r2SCAN run on In4AsP3 (space group Pm-3m), [110] axis strained uniaxially by +2% finished: DOS near E_F (about ±0.2 eV) = 0.556 states/eV per atom, total energy per atom referenced to zero strain = 2.502 meV/atom, uniaxial stress σ (positive in tension) = 1.852 GPa
PET-OMat-S (machine-learned potential) run on MgBa4Te5 (space group R-3m) finished: B_0 = 30 GPa
SOGGA run on Co2GdGe2 (space group I4/mmm) (remark: not the ground state) finished: magnetic moment = 1.42 Bohr magnetons per atom
r2SCAN run on HfAl2MgN4 (space group P2/m) finished: mean interatomic distance between aluminum and its 6 nearest neighbouring atoms = 2.078 Å
SevenNet-0+D3(BJ) (machine-learned potential) run on SnIrSe (space group P2_1/c) finished: shear modulus (VRH average) = 31.99 GPa, polycrystalline Young's modulus (Hill) = 88.46 GPa, Poisson's ratio ν_H in the Hill approximation = 0.383, longitudinal sound speed in the polycrystalline material = 3.951 km/s, transverse elastic wave velocity in the polycrystal = 1.722 km/s, Debye temperature from elastic constants = 213.3 K
PBEsol run on SnPdBaSi2 (space group I4mm), applied [001]–[110] shear of +4.5% finished: lowest zone-center optical phonon frequency (negative if imaginary) = 83.89 cm^-1
HSE06 run on MnMg2I6 (space group C2/m) finished: maximum site-projected spin moment = 4.696 μB
r²SCAN+rVV10 run on SnHgCu2SSe3 (space group Cm) (remark: doubtful: it includes the strain energy of another functional's geometry) finished: formation energy from the elements = -0.35 eV per atom
SevenNet-0 (machine-learned potential) run on InYK2O4 (space group P2/m) (remark: without LO-TO splitting) finished: maximum zone-center phonon frequency (no LO-TO splitting) = 479 cm^-1
PBEsol run on Al2GaBAs4 (space group Pm) (remark: doubtful) finished: mean clamped-ion dielectric constant = 11.45, long-wavelength index of refraction (isotropic average) = 3.384
r2SCAN run on HfCu2Sr2Se5 (space group C2/m) (remark: doubtful: the gap is so narrow that the bands may be inverted) finished: conduction-band effective mass = 0.38 m0
PBEsol run on Al3P2As (space group Imm2), (001) biaxial strain, ε = -1.6% finished: computed min. direct gap = 1.408 eV